First-principles data

* amorphous InGaZnO4 of low density (4.75 g/cm³), In atom (bonded to 5 O; 2.62 Å from the defect) at interstitial H (charge +1; as a hydroxyl; nearest metals Ga at 2.4 Å, In at 2.6 Å, Zn at 2.8 Å, Ga at 3.2 Å and Zn at 3.3 Å): HSE06 on r2SCAN geometries (remark: such values missed their lab check, which had only other elements; a learned potential made the glass) quadrupole coupling C_Q of ¹¹⁵In 210 MHz
* amorphous In-Ga-Zn oxide (In:Ga:Zn = 2:1:2), In atom (with a share of the trapped electrons; neighbours O at 2.09, 2.15, 2.26 and 2.35 Å; nearest metal In at 2.81 Å; 2.55 Å from the defect) at interstitial H (charge -1; as a hydroxyl; nearest metals Zn at 2.3 Å, Zn at 2.4 Å, In at 2.5 Å, In at 2.7 Å and In at 3.3 Å): r2SCAN meta-GGA (remark: such values missed their lab check, which had only other elements; a learned potential made the glass; metals trap two of the electrons, and in HSE06 such forms are almost never as stable as charge +1; includes a lasting rearrangement of the glass; the sign means little, as η is near 1) quadrupole coupling C_Q of ¹¹⁵In 216 MHz, field-gradient asymmetry η 0.91
* a-In–Ga–Zn–O with cation ratio In:Ga:Zn = 4:2:3, In atom (with a share of the trapped electrons; neighbours O at 2.11, 2.13, 2.21 and 2.25 Å; nearest metal Zn at 2.74 Å; 2.8 Å from the defect) at interstitial H (charge -1; as a hydroxyl; nearest metals Zn at 2.3 Å, Ga at 2.5 Å, Zn at 2.6 Å, In at 2.8 Å and Zn at 2.9 Å): LAK on r2SCAN geometries (remark: such values missed their lab check, which had only other elements; a learned potential made the glass; it may ionize in a larger cell; metals trap two of the electrons, and in HSE06 such forms are almost never as stable as charge +1; includes a lasting rearrangement of the glass) quadrupole coupling C_Q of ¹¹⁵In -302 MHz, field-gradient asymmetry η 0.45
* a-In–Ga–Zn–O with cation ratio In:Ga:Zn = 10:1:1, In atom (bonded to 6 O; 3.87 Å from the defect) at interstitial H (charge -1; as a hydroxyl; nearest metals Ga at 2.4 Å, In at 2.4 Å, Zn at 2.6 Å, In at 2.8 Å and In at 3.1 Å): r2SCAN meta-GGA (remark: such values missed their lab check, which had only other elements; a learned potential made the glass; metals trap two of the electrons, and in HSE06 such forms are almost never as stable as charge +1; includes a lasting rearrangement of the glass) quadrupole coupling C_Q of ¹¹⁵In -156 MHz, field-gradient asymmetry η 0.36
* amorphous InGaO_x (In/Ga = 3/1), In atom (bonded to 4 O at 1.98 to 2.12 Å), defect-free, melt-quenched sample 2: r2SCAN with semicore states (remark: such values missed their lab check, which had only other elements; a learned potential made the glass) quadrupole coupling C_Q of ¹¹⁵In -348 MHz
* a-In–Ga–Zn–O with cation ratio In:Ga:Zn = 2:1:1, In atom (bonded to 5 O at 2.08 to 2.24 Å), defect-free, melt-quenched sample 4: r2SCAN with semicore states (remark: such values missed their lab check, which had only other elements; a learned potential made the glass) quadrupole coupling C_Q of ¹¹⁵In 401 MHz
* a-In–Ga–Zn–O with cation ratio In:Ga:Zn = 4:1:1, In atom (bonded to 5 O; 3.21 Å from the defect) at an O vacancy holding two H (charge +2; as one H on metal and a hydroxyl; the missing O was bonded to 2 In, 1 Ga and 1 Zn; nearest metals In at 1.6 Å, Ga at 2.4 Å, In at 2.5 Å, Zn at 2.8 Å and In at 3.7 Å): HSE06 on r2SCAN geometries (remark: such values missed their lab check, which had only other elements; a learned potential made the glass) quadrupole coupling C_Q of ¹¹⁵In 301 MHz
* amorphous InZnO_x (In/Zn = 1/1), In atom (bonded to 6 O; 2.60 Å from the defect) at interstitial H (charge +1; as a hydroxyl; nearest metals Zn at 2.4 Å, Zn at 2.6 Å, In at 2.6 Å, In at 2.8 Å and In at 3.0 Å): LAK on r2SCAN geometries (remark: such values missed their lab check, which had only other elements; a learned potential made the glass) quadrupole coupling C_Q of ¹¹⁵In -139 MHz
* a-In–Ga–Zn–O with cation ratio In:Ga:Zn = 1:2:1, In atom (bonded to 7 O; to 6 O without the defect; 2.63 Å from the defect) at interstitial H (charge -1; as a hydroxyl; nearest metals Ga at 2.5 Å, Ga at 2.6 Å, Ga at 2.6 Å, Ga at 2.6 Å and In at 2.6 Å): r2SCAN meta-GGA (remark: such values missed their lab check, which had only other elements; a learned potential made the glass; metals trap two of the electrons, and in HSE06 such forms are almost never as stable as charge +1) quadrupole coupling C_Q of ¹¹⁵In 238 MHz, field-gradient asymmetry η 0.58
* a-In–Ga–Zn–O with cation ratio In:Ga:Zn = 1:1:2, In atom (bonded to 5 O at 2.09 to 2.19 Å), defect-free, melt-quenched sample 5: LAK on r2SCAN geometries (remark: such values missed their lab check, which had only other elements; a learned potential made the glass) quadrupole coupling C_Q of ¹¹⁵In 210 MHz
* amorphous In-Ga-Zn oxide (In:Ga:Zn = 2:1:3), In atom (neighbours O at 2.13, 2.13, 2.20, 2.20 and 2.58 Å; H at 1.88 Å; nearest metal In at 3.16 Å; 1.88 Å from the defect) at an O vacancy holding two H (charge 0; as two H on metals; the missing O was bonded to 1 In and 2 Zn; nearest metals Zn at 2.2 Å, In at 2.2 Å, Zn at 2.4 Å, In at 2.9 Å and Zn at 3.2 Å): LAK on r2SCAN geometries (remark: such values missed their lab check, which had only other elements; a learned potential made the glass) quadrupole coupling C_Q of ¹¹⁵In 219 MHz, field-gradient asymmetry η 0.55
* amorphous InGaO_x (In/Ga = 1/1), In atom (bonded to 6 O at 2.05 to 2.39 Å), defect-free, melt-quenched sample 2: LAK on r2SCAN geometries (remark: such values missed their lab check, which had only other elements; a learned potential made the glass) quadrupole coupling C_Q of ¹¹⁵In -317 MHz